DFT results

| formula | symmetry | system | functional | remark | result |
|---|---|---|---|---|---|
| an extra In atom in amorphous SiO2 with one OH group to six Si | - | charge +3, Fermi level at mid-gap, mean over cells' lowest sites | DD-PBE0 on r²SCAN geometries | not checked against measurements; the glass is a bond-switching model; the glass settled further in some cells | solution energy (against a free In atom) 1.66 eV |
| fluorosilicate glass (SiOF) with 7 atomic percent fluorine (model composition Si36F8O68) | - | one HCl molecule, at the minimum-energy site of one simulation cell, centre 3.09 Å from the closest atom of the guest-free glass, closest contact H···O = 2.14 Å | r²SCAN on r²SCAN+rVV10 geometries | not checked against measurements; the glass is a bond-switching model | solution energy (from the free gas, negative if bound) -0.17 eV |
| TiSi (titanium monosilicide) | Pnma | O interstitial, energetically most favorable site, O supplied by H2O precursor, H2 given off | RPBE on rescaled r²SCAN geometries | not checked against measurements | solution energy (without zero-point energy) 1.53 eV; solution energy (with zero-point energy from r2SCAN) 1.34 eV |
| an extra Cu atom in amorphous Ta2O5 | - | charge +1, Fermi level at mid-gap, mean over cells' lowest sites | r²SCAN+rVV10 on r²SCAN geometries | not checked against measurements; a learned potential made the glass | solution energy (against bulk Cu) 0.01 eV; solution energy (against a free Cu atom) -4.13 eV |
| added Au atom in a-Si:H (H content 10 at.%) | - | charge state 0, averaged over the lowest-energy site in each cell | r²SCAN+rVV10 on r²SCAN geometries | not checked against measurements; a learned potential made the glass; charge or spin leaves the guest in some cells; the glass settled further in some cells | solution energy (against bulk Au) -0.16 eV; solution energy (against a free Au atom) -3.98 eV |
| TiSi2 | Fddd | Ru on Si's site | DFT (r2SCAN) | not checked against measurements | solution energy (against bulk Ru and bulk Si) 1.25 eV |
| Mo2N (dimolybdenum nitride) | I41/amd | Mn on the Mo site, chemical potentials bounded by the elemental phases or spontaneous vacancy formation, competing compounds not considered | PBEsol on r²SCAN geometries | not checked against measurements; the host's order may not be its lowest; the perfect host can distort, which makes this less sure; may not be converged with the cell's size | solution energy (Mo-rich, Mn from bulk Mn) -0.23 eV; solution energy (N-rich, Mn from bulk Mn) -0.53 eV |
| Al3Sc (scandium trialuminide) | Pm-3m | Li on the Al site | optB86b-vdW on r²SCAN geometries | not checked against measurements | solution energy (against bulk Li and bulk Al) 0.25 eV |
| Mo (molybdenum) | Im-3m | P interstitial, most favorable site, P 6-fold coordinated to Mo, μ_P referenced to PH3 consumed and H2 formed | DFT (r2SCAN) | not checked against measurements | solution energy (without zero-point energy) 3.91 eV; solution energy (with zero-point energy) 3.75 eV |
| NiSi | Pnma | H trapped at a vacancy of Si, H next to 3 Ni, including the vacancy's formation, H taken from H2 gas, removed Si referred to the pure element | RPBE on rescaled r²SCAN geometries | not checked against measurements | solution energy (without zero-point energy) 1.53 eV; solution energy (with zero-point energy from r2SCAN) 1.57 eV |
| Ti (titanium) | P63/mmc | bound vacancy–carbon pair, relative to the vacancy-free host, C adjacent to 6 Ti, CH4 as C source and H2 as by-product | r²SCAN+rVV10 on rescaled r²SCAN geometries | not checked against measurements; a site further from the vacancy may bind it more | solution energy (without zero-point energy) 1.73 eV; solution energy (with zero-point energy from r2SCAN) 1.17 eV |
| added Ni atom in organosilicate glass (SiCOH), methyl-to-silicon ratio 2:3 | - | charge state 0, averaged over the lowest-energy site in each cell | HSE06 on r²SCAN geometries | not checked against measurements; the glass is a bond-switching model | solution energy (against a free Ni atom) -0.82 eV |
| added Sn atom in organosilicate glass (SiCOH), methyl-to-silicon ratio 2:3 | - | q = +2 e, Fermi level in mid-gap, arithmetic mean over the global-minimum sites of the cells | PBEsol on r²SCAN geometries | not checked against measurements; the glass is a bond-switching model | solution energy (against bulk Sn) 3.59 eV; solution energy (against a free Sn atom) 0.02 eV |
| sp²-bonded a-BN | - | one Cl2 molecule, at the minimum-energy site of one simulation cell, centre 2.63 Å from the closest atom of the guest-free glass, closest contact Cl···N = 2.25 Å | PBE0-D3(BJ) on r²SCAN+rVV10 geometries | not checked against measurements; the glass is a bond-switching model; for the intact gas, which may also react with the glass | solution energy (from the free gas, negative if bound) 0.28 eV |
| TiAl (titanium aluminide) | P4/mmm | S interstitial, most favorable position, S surrounded by 4 Ti and 2 Al atoms, with respect to S in gaseous S2 | DFT (r2SCAN) | not checked against measurements; run without spin, though r2SCAN would give the crystal moments | solution energy (without zero-point energy) -0.18 eV; solution energy (with zero-point energy) -0.13 eV |
| single Zn interstitial in silicon-rich amorphous SiN:H with 13% H content | - | q = +2 e, Fermi level in mid-gap, arithmetic mean over the global-minimum sites of the cells | DD-PBE0 on r²SCAN geometries | not checked against measurements; the glass is a bond-switching model; the glass settled further in some cells | solution energy (against a free Zn atom) 1.46 eV |
| interstitial Ru in amorphous Zn2SiO4 | - | q = +3 e, Fermi level in mid-gap, arithmetic mean over the global-minimum sites of the cells | PBEsol on r²SCAN geometries | not checked against measurements; a learned potential made the glass | solution energy (against bulk Ru) 2.46 eV; solution energy (against a free Ru atom) -5.30 eV |
| TaN (tantalum nitride) | P-6m2 | Ru on the N site, chemical potentials bounded by the elemental phases or spontaneous vacancy formation, competing compounds not considered | optB86b-vdW on r²SCAN geometries | not checked against measurements; may not be converged with the cell's size | solution energy (Ta-rich, Ru from bulk Ru) 8.20 eV; solution energy (N-rich, Ru from bulk Ru) 10.87 eV |
| hydrogenated amorphous silicon-carbon alloy (a-SiC:H) with 42 at.% H (model composition Si40C44H60) | - | one Cl2 molecule, at the minimum-energy site of one simulation cell, centre 2.17 Å from the closest atom of the guest-free glass, closest contact Cl···H = 1.90 Å | r²SCAN+rVV10 | not checked against measurements; the glass is a bond-switching model; for the intact gas, which may also react with the glass | solution energy (from the free gas, negative if bound) -0.26 eV; zero-point correction to the solution energy 0.03 eV |
| interstitial Cu in amorphous La2Si2O7 | - | q = +2 e, Fermi level in mid-gap, arithmetic mean over the global-minimum sites of the cells | DFT (r2SCAN) | not checked against measurements; a learned potential made the glass | solution energy (against bulk Cu) 1.42 eV; solution energy (against a free Cu atom) -2.48 eV |
| Sr dissolved interstitially in a-SiCN:H with 39% H | - | q = +2 e, Fermi level in mid-gap, arithmetic mean over the global-minimum sites of the cells | r²SCAN+rVV10 on r²SCAN geometries | not checked against measurements; the glass is a bond-switching model; the glass settled further in some cells | solution energy (against bulk Sr) -0.29 eV; solution energy (against a free Sr atom) -2.27 eV |
| an extra Cu atom in hydrogenated amorphous silicon carbide (SiC:H) with 42% H | - | charge 0, mean over cells' lowest sites | r²SCAN+rVV10 on r²SCAN geometries | not checked against measurements; the glass is a bond-switching model | solution energy (against bulk Cu) 1.74 eV; solution energy (against a free Cu atom) -2.39 eV |
| interstitial Ga in amorphous Si4O5N2 | - | q = +3 e, Fermi level in mid-gap, arithmetic mean over the global-minimum sites of the cells | HSE06 on r²SCAN geometries | not checked against measurements; a learned potential made the glass | solution energy (against a free Ga atom) 2.41 eV |
| TiAl3 (titanium trialuminide) | I4/mmm | Au on the Ti site | DFT (r2SCAN) | not checked against measurements | solution energy (against bulk Au and bulk Ti) 1.77 eV |
| Pb dissolved interstitially in a-SiCN:H with 39% H | - | q = +1 e, Fermi level in mid-gap, arithmetic mean over the global-minimum sites of the cells | HSE06 on r²SCAN geometries | not checked against measurements; the glass is a bond-switching model; charge or spin leaves the guest in some cells | solution energy (against a free Pb atom) -0.40 eV |
| hydrogenated amorphous silicon carbonitride (SiCN:H) with 21% H (modelled as Si46N32C26H28) | - | one CH4 molecule, at one cell's lowest site, centred 2.19 Å from the nearest atom of the undisturbed glass, closest contact H to H 2.01 Å | r²SCAN+rVV10 | not checked against measurements; the glass is a bond-switching model; for the intact gas, which may also react with the glass | solution energy (from the free gas, negative if bound) -0.39 eV; zero-point correction to the solution energy 0.05 eV |
| NiAl (nickel monoaluminide) | Pm-3m | C at a vacancy trap on the Ni sublattice, C with 1 Ni and 4 Al neighbors, incl. Ni vacancy formation, μ_C from CH4 with H2 as product, μ_Ni from pure Ni | PBEsol on rescaled r²SCAN geometries | not checked against measurements | solution energy (without zero-point energy) 5.06 eV; solution energy (with zero-point energy from r2SCAN) 4.51 eV |
| interstitial Mo in amorphous Ta2O5 | - | q = +3 e, Fermi level in mid-gap, arithmetic mean over the global-minimum sites of the cells | DFT (r2SCAN) | not checked against measurements; a learned potential made the glass | solution energy (against bulk Mo) -0.89 eV; solution energy (against a free Mo atom) -6.50 eV |
| PSG with a 1:8 P:Si atomic ratio (modeled as Si32P4O74) | - | one Ne atom, at the minimum-energy site of one simulation cell, centre 2.93 Å from the closest atom of the guest-free glass, closest contact Ne···O = 2.94 Å | rev-vdW-DF2 on r²SCAN+rVV10 geometries | not checked against measurements; the glass is a bond-switching model | solution energy (from the free gas, negative if bound) -0.10 eV |
| AlOs | Pm-3m | H interstitial, most favorable position, H surrounded by 2 Os and 2 Al atoms, with respect to H in gaseous H2 | PBEsol on rescaled r²SCAN geometries | not checked against measurements | solution energy (without zero-point energy) 0.44 eV; solution energy (with zero-point energy from r2SCAN) 0.56 eV |
| interstitial Ni in amorphous Al2O3 | - | q = +1 e, Fermi level in mid-gap, arithmetic mean over the global-minimum sites of the cells | r²SCAN+rVV10 on r²SCAN geometries | not checked against measurements; a learned potential made the glass; the glass settled further in some cells | solution energy (against bulk Ni) 1.42 eV; solution energy (against a free Ni atom) -3.43 eV |
| HfN (hafnium nitride) | Fm-3m | Mn on the N site | DFT (r2SCAN) | not checked against measurements | solution energy (against bulk Mn and N2) 7.68 eV |